{"compound": "monoclinic Ac(SO₄)F", "space_group": "C2/m", "method": "r2SCAN", "m*_DOS (electrons) [m_0]": 0.52, "NC (300 K) [cm⁻³]": 9.4e+18, "energy of the next conduction band above the lowest one [eV]": 0.79, "effective mass of holes [m_0]": 9.1, "hole DOS effective mass [m_0]": 9.5, "effective DOS Nv (T = 300 K) [cm⁻³]": 7.4e+20}
{"compound": "Be2GeCl6", "space_group": "C2/c", "method": "r2SCAN", "m*_DOS (electrons) [m_0]": 1.8, "NC (300 K) [cm⁻³]": 6.3e+19, "energy of the next conduction band above the lowest one [eV]": 0.34, "effective mass of holes [m_0]": 2.0, "hole DOS effective mass [m_0]": 2.6, "effective DOS Nv (T = 300 K) [cm⁻³]": 1.1e+20}
{"compound": "orthorhombic C₁₀H₁₂Br₆N₄O", "space_group": "Fdd2", "method": "r²SCAN+rVV10", "m*_DOS (electrons) [m_0]": 7.3, "NC (300 K) [cm⁻³]": 5e+20, "energy of the next conduction band above the lowest one [eV]": 0.00, "effective mass of holes [m_0]": 9.5, "hole DOS effective mass [m_0]": 9.5, "effective DOS Nv (T = 300 K) [cm⁻³]": 7.3e+20}
{"compound": "trigonal Cs₂PdC₂", "space_group": "P3̄m1", "method": "r2SCAN", "m*_DOS (electrons) [m_0]": 1.2, "NC (300 K) [cm⁻³]": 3.4e+19, "energy of the next conduction band above the lowest one [eV]": 0.00, "effective mass of holes [m_0]": 0.76, "hole DOS effective mass [m_0]": 5.6, "effective DOS Nv (T = 300 K) [cm⁻³]": 3.4e+20}